First-principles data

Compound & System & Theory & Remark & Average length of the bonds formed by In within a ferroelectric domain [Å] & Average indium bond length at the domain wall [Å] & Mean In bond length at the transition state for domain-wall motion [Å] \\
\hline
(10-10)-oriented 180° domain wall in InN with the wurtzite structure & m-plane IDB*, -2% basal-plane biaxial strain & r²SCAN+rVV10 & one structure has almost no gap & 2.141 & 2.134 & 2.119 \\